DFT results

Within r2SCAN+rVV10, Ba$_5$In$_4$Bi$_5$(1 0 1) (P4nc, tetragonal) is found to have a surface energy of 0.6 J/m2.

6-MnP$_4$ was studied in r²SCAN, where its formation energy equals -0.3 eV/atom.